DFT results

According to r²SCAN+rVV10, C14H10CdN12S2 in C2/c has an electrons per atom (filled shells, Cd 4d) of 10, a band centre from the valence band top (filled shells, Cd 4d) of -6.79 eV, an electrons per atom (filled shells, C 2p) of 2.4, a band centre from the valence band top (filled shells, C 2p) of -5.24 eV, an electrons per atom (filled shells, N 2p) of 3.4 and a band centre from the valence band top (filled shells, N 2p) of -4.11 eV. According to DFT (r2SCAN), AuInZrS3 in Cmcm has an electrons per atom (filled shells, Au 5d) of 9.6, a band centre from the valence band top (filled shells, Au 5d) of -4.11 eV, an electrons per atom (filled shells, In 5s) of 1.4, a band centre from the valence band top (filled shells, In 5s) of -4.38 eV, an electrons per atom (filled shells, In 5p) of 1.4 and an electrons per atom (filled shells, Zr 4d) of 2.6. At the DFT (r2SCAN) level, copper manganese antimonide in F-43m shows an electrons per atom (filled shells, Mn 3d) of 5.5, a band centre from the Fermi level (filled shells, Mn 3d) of -3.81 eV, an electrons per atom (filled shells, Cu 3d) of 9.7, a band centre from the Fermi level (filled shells, Cu 3d) of -4.08 eV, an electrons per atom (filled shells, Sb 5s) of 1.7 and a band centre from the Fermi level (filled shells, Sb 5s) of -10.24 eV. At the r²SCAN+rVV10 level, vacancy-ordered double perovskite cesium hexachloroplatinate shows an electrons per atom (filled shells, Cs 5p) of 6.0, a band centre from the valence band top (filled shells, Cs 5p) of -5.74 eV, an electrons per atom (filled shells, Pt 5d) of 8.0, a band centre from the valence band top (filled shells, Pt 5d) of -3.12 eV, an electrons per atom (filled shells, Cl 3p) of 5.4 and a band centre from the valence band top (filled shells, Cl 3p) of -1.52 eV. According to DFT (r2SCAN), RbLaBe2F8 in R-3 has an electrons per atom (filled shells, F 2p) of 5.6 and a band centre from the valence band top (filled shells, F 2p) of -2.10 eV. According to DFT (r2SCAN), double perovskite Ba2ZnOsO6 has an electrons per atom (filled shells, Ba 5p) of 5.9, a band centre from the Fermi level (filled shells, Ba 5p) of -11.63 eV, an electrons per atom (filled shells, Zn 3d) of 9.9, a band centre from the Fermi level (filled shells, Zn 3d) of -5.87 eV, an electrons per atom (filled shells, Os 5d) of 5.1 and a band centre from the Fermi level (filled shells, Os 5d) of -5.29 eV. According to r²SCAN+rVV10, CaAu2F12 in P-4m2 has an electrons per atom (filled shells, Au 5d) of 7.9, a band centre from the valence band top (filled shells, Au 5d) of -5.25 eV, an electrons per atom (filled shells, F 2p) of 5.5 and a band centre from the valence band top (filled shells, F 2p) of -2.37 eV. At the DFT (r2SCAN) level, MgSc2NbN4 in P2/m shows an electrons per atom (filled shells, Sc 3d) of 1.5, a band centre from the Fermi level (filled shells, Sc 3d) of -3.99 eV, an electrons per atom (filled shells, Nb 4d) of 3.1, a band centre from the Fermi level (filled shells, Nb 4d) of -4.61 eV, an electrons per atom (filled shells, N 2p) of 4.3 and a band centre from the Fermi level (filled shells, N 2p) of -4.13 eV. According to r²SCAN+rVV10, C16H17NO in Pc has an electrons per atom (filled shells, C 2p) of 2.9, a band centre from the valence band top (filled shells, C 2p) of -4.53 eV, an electrons per atom (filled shells, H 1s) of 0.7, a band centre from the valence band top (filled shells, H 1s) of -5.25 eV, an electrons per atom (filled shells, O 2p) of 4.7 and a band centre from the valence band top (filled shells, O 2p) of -3.03 eV. At the DFT (r2SCAN) level, LaYRh in P21/c shows an electrons per atom (filled shells, Rh 4d) of 8.4 and a band centre from the Fermi level (filled shells, Rh 4d) of -2.90 eV. According to DFT (r2SCAN), VO(SeO4) in C2/c has an electrons per atom (filled shells, V 3d) of 2.9, a band centre from the valence band top (filled shells, V 3d) of -3.37 eV, an electrons per atom (filled shells, Se 4p) of 1.4, a band centre from the valence band top (filled shells, Se 4p) of -7.27 eV, an electrons per atom (filled shells, O 2p) of 4.8 and a band centre from the valence band top (filled shells, O 2p) of -3.93 eV. According to DFT (r2SCAN), La2Au3Al4Ge in P-4m2 has an electrons per atom (filled shells, Al 3p) of 2.2, a band centre from the Fermi level (filled shells, Al 3p) of -3.22 eV, an electrons per atom (filled shells, Ge 4s) of 1.3, a band centre from the Fermi level (filled shells, Ge 4s) of -8.74 eV, an electrons per atom (filled shells, Ge 4p) of 2.9 and a band centre from the Fermi level (filled shells, Ge 4p) of -3.56 eV.